[v2-sregTM] α-molybdenum diboride, +0.5% uniaxial strain along [1-100]: average DOS within approximately ±0.2 eV of the Fermi level = 0.498 states/eV per atom, average vF = 6.419 10⁵ m/s
[optB88-vdW] HfTi5Sn2O (Cm): average DOS within approximately ±0.2 eV of the Fermi level = 0.954 states/eV per atom
[PBEsol] NbRu5Al4 (P4/mmm): average DOS within approximately ±0.2 eV of the Fermi level = 0.620 states/eV per atom
[BEEF-vdW] Fe6GaCd (P4/mmm): average DOS within approximately ±0.2 eV of the Fermi level = 0.644 states/eV per atom, spin polarization near the Fermi level = -66.51 %, maximum spin magnetic moment on a single atom = 2.601 Bohr magnetons
[PBEsol] AgCu3Au3In (P-6m2), at 6 GPa: average DOS within approximately ±0.2 eV of the Fermi level = 0.232 states/eV per atom
[PBEsol+SOC] URhAl (P-62m), +1.5% uniaxial strain along [0001]: average DOS within approximately ±0.2 eV of the Fermi level = 1.679 states/eV per atom, maximum spin magnetic moment on a single atom = 1.392 Bohr magnetons, maximum absolute local orbital moment = 1.475 Bohr magnetons; vs measured: unstrained URhAl (ZrNiAl type, P-62m): ordered moment = 0.94 μB (for U, polarized neutron diffraction)
[MS-PBEl] Mg2Pt4B (Cmmm), -2% biaxial strain in the (001) plane: average DOS within approximately ±0.2 eV of the Fermi level = 0.299 states/eV per atom
[LDA] Cr3Al4 (I4/mmm): average DOS within approximately ±0.2 eV of the Fermi level = 0.551 states/eV per atom, spin polarization near the Fermi level = -10.16 %, maximum spin magnetic moment on a single atom = 1.589 Bohr magnetons
[PBEsol] Zr5Mn4Ru (P4/mmm), on the lattice of Nb5Mn4Ru (remark: doubtful): average DOS within approximately ±0.2 eV of the Fermi level = 0.941 states/eV per atom, spin polarization near the Fermi level = -25.69 %
[HSE06] Ag2Tl (Cmcm): average DOS within approximately ±0.2 eV of the Fermi level = 0.247 states/eV per atom, Hill-averaged shear modulus GH = 16.99 GPa, Hill-averaged Young's modulus = 45.82 GPa, Poisson's ratio νH in the Hill approximation = 0.348, polycrystalline longitudinal elastic wave velocity vl = 2.550 km s⁻¹, speed of sound (shear waves, polycrystal) = 1.231 km s⁻¹
[PBEsol] Zr3C2N (Immm), on the lattice of Ti3C2N: average DOS within approximately ±0.2 eV of the Fermi level = 0.195 states/eV per atom
[r2SCAN] Ti2NbSb (Ama2), -2.25% biaxial strain in the (001) plane: average DOS within approximately ±0.2 eV of the Fermi level = 1.160 states/eV per atom, energy difference ΔE with respect to the unstrained lattice = 10.51 meV per atom, average in-plane stress (tensile positive) = -4.540 GPa